{"compound": "FeRhO2(SO4)", "space_group": "P-1", "method": "r²SCAN+U+rVV10", "largest atomic moment [μB]": 3.95, "magnetisation [T]": 0.00, "lead of parallel spins over the best other order [meV per magnetic atom]": -83}
{"compound": "CeTm2O4 (cerium thulium oxide)", "space_group": "Pnma", "method": "r²SCAN+U", "remark": "4f moments left out; the magnetic order is undecided", "largest atomic moment [μB]": 1.02, "magnetisation [T]": 0.00}
{"compound": "MnZrGeN3", "space_group": "Pm", "method": "r²SCAN", "largest atomic moment [μB]": 3.90, "magnetisation [T]": 0.00, "size of the spin polarisation at Fermi level [%]": 0.00, "lead of parallel spins over the best other order [meV per magnetic atom]": -280}
{"compound": "MnPtO4 (manganese platinum oxide)", "space_group": "Fdd2", "method": "BEEF-vdW", "largest atomic moment [μB]": 2.39, "magnetisation [T]": 0.00, "lead of parallel spins over the best other order [meV per magnetic atom]": -15}
{"compound": "VCr2CoAs3 (vanadium chromium cobalt arsenide)", "space_group": "C2/m", "method": "r²SCAN+rVV10", "largest atomic moment [μB]": 3.42, "magnetisation [T]": 0.44, "size of the spin polarisation at Fermi level [%]": 83, "lead of parallel spins over the best other order [meV per magnetic atom]": -19}
{"compound": "VSbF8", "space_group": "P1", "method": "r²SCAN+rVV10", "largest atomic moment [μB]": 0.74, "magnetisation [T]": 0.00, "lead of parallel spins over the best other order [meV per magnetic atom]": -4}
{"compound": "CoNiB (cobalt nickel boride)", "space_group": "P4/mbm", "method": "r²SCAN", "largest atomic moment [μB]": 1.41, "magnetisation [T]": 0.00, "size of the spin polarisation at Fermi level [%]": 0.00, "lead of parallel spins over the best other order [meV per magnetic atom]": -12}
{"compound": "Sc-Fe-Rh compound ScFe3Rh4", "space_group": "Im-3m", "method": "r²SCAN", "largest atomic moment [μB]": 3.44, "magnetisation [T]": 1.36, "size of the spin polarisation at Fermi level [%]": 71, "lead of parallel spins over the best other order [meV per magnetic atom]": 36}